ReWMo3S9Te [#8] by r2SCAN+D3(BJ) → mean nearest-neighbour (NN) distance of molybdenum for a coordination number of 4 2.406 angstrom, mean nearest-neighbour (NN) distance of tungsten for a coordination number of 4 2.397 angstrom
WMoTa2Si2C6 [#8] by r2SCAN → mean nearest-neighbour (NN) distance of molybdenum for a coordination number of 4 2.062 angstrom, mean nearest-neighbour (NN) distance of tungsten for a coordination number of 4 2.058 angstrom
ZrCr5MoP4 [Amm2] by PBEsol → mean nearest-neighbour (NN) distance of molybdenum for a coordination number of 4 2.435 angstrom